Simulation summary

Task: estimate the r²SCAN on HSE06 geometries result for the complex formed by Sn incorporated on the Hf sublattice and W incorporated on the Hf sublattice in monoclinic hafnium dioxide (charge +1, spin 1/2, about C1 symmetry, nucleus: O with 1 W at 2.01 Å and 2 Hf at 2.17 to 2.24 Å, 2.01 Å from the atom with the most spin) (remark: in a test radical the isotropic part was over 25% off the all-electron value).
Answer: ¹⁷O Fermi contact term -3.59 MHz and uniaxial hyperfine constant b of the oxygen-17 nucleus (A∥ = a + 2b) -6.32 MHz

Task: estimate the HSE06 result for the complex formed by La incorporated on the Al sublattice and the O self-interstitial in α-aluminium oxide (charge +1, spin 1/2, about C1 symmetry, nucleus: O with 4 Al at 1.82 to 1.99 Å, 2.96 Å from the atom with the most spin).
Answer: ¹⁷O Fermi contact term -2.71 MHz, uniaxial hyperfine constant b of the oxygen-17 nucleus (A∥ = a + 2b) -2.01 MHz, quadrupolar coupling constant χ of oxygen-17 2.67 MHz, electric field gradient asymmetry parameter 0.12, integrated spin magnetization in the atom's Voronoi volume 0.009 electrons and site-projected net spin of p character (PAW sphere) 0.008 electrons

Task: estimate the HSE06 result for the complex formed by Li incorporated on the Ga sublattice and Ti incorporated on the Ga sublattice in β-gallia (charge +1, spin 1, on the Ga site with 4 O at a mean 1.84 Å and the Ga site with 6 O at a mean 2.00 Å, about C1 symmetry, nucleus: O with 2 Ga at 1.89 to 2.01 Å and 1 Li at 1.95 Å, 3.06 Å from the atom with the most spin).
Answer: ¹⁷O Fermi contact term -31.3 MHz, uniaxial hyperfine constant b of the oxygen-17 nucleus (A∥ = a + 2b) -61.3 MHz, quadrupolar coupling constant χ of oxygen-17 -11.9 MHz, electric field gradient asymmetry parameter 0.53, integrated spin magnetization in the atom's Voronoi volume 0.800 electrons and atomic s spin population ρs (PAW sphere) 0.013 electrons

Task: estimate the DD-PBE0 on HSE06 geometries result for Al on Zr's site next to interstitial H in monoclinic ZrO2 (space group P21/c) (charge +1, spin 1/2, about C1 symmetry, nucleus: O with 3 Zr at 2.05 to 2.17 Å, 2.67 Å from the atom with the most spin) (remark: a lower, rearranged state exists).
Answer: ¹⁷O Fermi contact term -8.79 MHz, uniaxial hyperfine constant b of the oxygen-17 nucleus (A∥ = a + 2b) -11.2 MHz, quadrupolar coupling constant χ of oxygen-17 -0.67 MHz and integrated spin magnetization in the atom's Voronoi volume 0.065 electrons

Task: estimate the PBEsol on HSE06 geometries result for Re incorporated on the Si sublattice in quartz (silicon(IV) oxide) (space group P3_221, trigonal) (charge 0, spin 1/2, about C2 symmetry, nucleus: O with 2 Si at 1.61 Å, 4.25 Å from the atom with the most spin, mean of 2 alike).
Answer: ¹⁷O Fermi contact term -0.91 MHz, uniaxial hyperfine constant b of the oxygen-17 nucleus (A∥ = a + 2b) -0.25 MHz, quadrupolar coupling constant χ of oxygen-17 -5.22 MHz and integrated spin magnetization in the atom's Voronoi volume 0.001 electrons

Q: What does r²SCAN on HSE06 geometries give for the complex formed by F incorporated on the O sublattice and Sc incorporated on the Hf sublattice in hafnium zirconate (space group Pc, monoclinic) (polar orthorhombic phase, Hf and Zr in alternate (001) planes, charge +1, spin 1/2, on the O site with 2 Hf and 1 Zr at a mean 2.11 Å, about C1 symmetry, nucleus: O with 1 Hf at 2.02 Å, 1 Zr at 2.13 Å and 1 Sc at 2.14 Å, 2.78 Å from the atom with the most spin) (remark: a lower, rearranged state exists; in a test radical the isotropic part was over 25% off the all-electron value)?
A: The ¹⁷O Fermi contact term is -5.30 MHz and the uniaxial hyperfine constant b of the oxygen-17 nucleus (A∥ = a + 2b) is -4.85 MHz.

Q: What does PBEsol on HSE06 geometries give for the complex formed by Na incorporated on the Mg sublattice and the Mg vacancy in magnesium monoxide (charge 0, spin 3/2, about Cs symmetry, nucleus: O with 6 Mg at 2.07 to 2.14 Å, 5.83 Å from the atom with the most spin)?
A: The ¹⁷O Fermi contact term is -0.53 MHz, the uniaxial hyperfine constant b of the oxygen-17 nucleus (A∥ = a + 2b) is -2.33 MHz, the quadrupolar coupling constant χ of oxygen-17 is -0.75 MHz and the integrated spin magnetization in the atom's Voronoi volume is 0.045 electrons.

Task: estimate the r²SCAN on HSE06 geometries result for the complex formed by Y incorporated on the Ti sublattice and Y incorporated on the Ti sublattice in anatase titanium(IV) oxide (space group I4_1/amd, tetragonal) (charge -1, spin 1/2, about C1 symmetry, nucleus: O with 3 Ti at 1.93 to 1.97 Å, 2.76 Å from the atom with the most spin, mean of 2 alike) (remark: in a test radical the isotropic part was over 25% off the all-electron value).
Answer: ¹⁷O Fermi contact term -7.31 MHz and uniaxial hyperfine constant b of the oxygen-17 nucleus (A∥ = a + 2b) -4.90 MHz

Task: estimate the r²SCAN on HSE06 geometries result for the complex formed by F incorporated on the O sublattice and P incorporated on the Si sublattice in hafnium(IV) silicate (space group I4_1/amd, tetragonal) (charge +1, spin 1/2, about Cs symmetry, nucleus: O with 1 Si at 1.64 Å and 2 Hf at 2.13 to 2.28 Å, 2.78 Å from the atom with the most spin, mean of 2 alike) (remark: this charge is never the stable one; in a test radical the isotropic part was over 25% off the all-electron value).
Answer: ¹⁷O Fermi contact term -24.6 MHz and uniaxial hyperfine constant b of the oxygen-17 nucleus (A∥ = a + 2b) -8.46 MHz

Q: What does DD-PBE0 on HSE06 geometries give for the complex formed by S incorporated on the O sublattice and S incorporated on the O sublattice in zinc monoxide (charge +1, spin 1/2, about Cs symmetry, nucleus: O with 4 Zn at 1.93 to 1.99 Å, 3.36 Å from the atom with the most spin, mean of 2 alike) (remark: this charge is never the stable one)?
A: The ¹⁷O Fermi contact term is -8.42 MHz, the uniaxial hyperfine constant b of the oxygen-17 nucleus (A∥ = a + 2b) is -6.71 MHz, the quadrupolar coupling constant χ of oxygen-17 is -0.62 MHz and the integrated spin magnetization in the atom's Voronoi volume is 0.040 electrons.

Task: estimate the DD-PBE0 on HSE06 geometries result for the complex formed by N incorporated on the O sublattice and Si incorporated on the Ge sublattice in argutite (germanium oxide) (charge 0, spin 1/2, about C2v symmetry, nucleus: O with 3 Ge at 1.87 to 1.90 Å, 2.88 Å from the atom with the most spin, mean of 2 alike).
Answer: ¹⁷O Fermi contact term 2.74 MHz, uniaxial hyperfine constant b of the oxygen-17 nucleus (A∥ = a + 2b) 0.28 MHz, quadrupolar coupling constant χ of oxygen-17 7.79 MHz and integrated spin magnetization in the atom's Voronoi volume -0.004 electrons